First-principles data

Crystal & Symmetry & Theory & Result \\
\hline
trigonal Sr$_3$Mn$_2$Cu$_2$As$_4$ (strontium manganese copper arsenide) & P$\bar{3}$m1 & r2SCAN meta-GGA & Mn 3d PDOS per atom integrated over occupied states 5.5; VBM-referenced center of mass of the occupied Mn 3d partial DOS -3.81 eV; Cu 3d PDOS per atom integrated over occupied states 9.8; VBM-referenced center of mass of the occupied Cu 3d partial DOS -3.25 eV; As 4s PDOS per atom integrated over occupied states 1.7; VBM-referenced center of mass of the occupied As 4s partial DOS -11.32 eV \\
monoclinic PdPBr$_3$ & C2/m & r2SCAN+rVV10 & effective mass of holes at 7° to the ab-plane normal 1.1 m₀; hole eff. mass (b direction) 3.1 m₀; hole eff. mass (7° from a) 7.0 m₀ \\
triclinic C$_{20}$H$_{30}$Cl$_2$O$_2$P$_2$Pt & P$\bar{1}$ & r2SCAN+rVV10 & band gap pressure coefficient -53.6 meV/GPa; calculated bandgap volume deformation potential α$_V$ 0.54 eV; inverse volume compressibility 10.0 GPa \\
tetragonal La$_2$RuRh$_3$Sb$_4$ (lanthanum ruthenium rhodium antimonide) & P$\bar{4}$m2 & r2SCAN meta-GGA & Ru quadrupolar coupling constant C$_Q$ (absolute value) 75.0 MHz; highest NQR transition frequency for Ru 22.5 MHz \\
tetragonal Pr$_2$Pd$_2$O$_5$ (praseodymium palladium oxide) & P4$_2$/m & r2SCAN meta-GGA & electron DOS effective mass 1.4 m₀; conduction-band effective DOS at 300 K 4.1e+19 cm⁻³; energy separation between the two lowest conduction bands 1.03 eV; valence-band hole effective mass 5.4 m₀; density-of-states mass m$_d$* for holes 9.1 m₀; effective valence band density of states (300 K) 6.8e+20 cm⁻³ \\
HgPuO4 & P21/c & r2SCAN shifted to the HSE06 gap & long-wavelength index of refraction 2.18; electronic contribution to the dielectric constant 4.75; refractive index at 589 nm 2.29; optical birefringence (λ → ∞) 0.445; optical birefringence at 589 nm 0.512; energy at which direct absorption first reaches 1 per micrometre 2.64 eV \\
tetragonal tungsten oxytrichloride & P4$_2$/mnm & r2SCAN+U+rVV10 & W 5d PDOS per atom integrated over occupied states 3.5; VBM-referenced center of mass of the occupied W 5d partial DOS -4.30 eV; O 2p PDOS per atom integrated over occupied states 4.8; VBM-referenced center of mass of the occupied O 2p partial DOS -4.66 eV; Cl 3p PDOS per atom integrated over occupied states 5.3; VBM-referenced center of mass of the occupied Cl 3p partial DOS -2.68 eV \\
SrPd2Zn5 & Immm & r2SCAN meta-GGA & electronic density of states at the Fermi level N(E$_F$) 0.42 per eV per atom \\
Fe4Pt & I4/m & r2SCAN meta-GGA & first-neighbor distance r(Fe–Fe) 2.49 Å; nearest-neighbour bond length d(Fe–Pt) 2.60 Å \\
monoclinic Cs$_2$PtC$_2$O$_6$ & C2/m & r2SCAN meta-GGA & electron effective mass 0.97 m₀ \\
orthorhombic Li$_4$AgAl intermetallic & Immm & r2SCAN meta-GGA & real part of the dielectric function at 633 nm -13; imaginary part of the dielectric function at 633 nm 8.7 \\
trigonal ordered Cs$_{0.5}$Rb$_{0.5}$SnAs & P3m1 & r2SCAN+rVV10 shifted to the HSE06 gap & long-wavelength index of refraction 3.08; electronic contribution to the dielectric constant 9.47; refractive index at 589 nm 3.78; optical birefringence (λ → ∞) 0.279; optical birefringence at 589 nm 1.005; energy at which direct absorption first reaches 1 per micrometre 0.88 eV \\